First-principles data

A neutral vacancy on the copper sublattice in MgZr$_4$Cu intermetallic (P4/mmm, No. 123) (24-atom supercell, referenced to the pure elements) was studied in r2SCAN-L (remark: doubtful: it includes the strain energy of another functional's geometry), where its energy of formation equals 1.1 eV.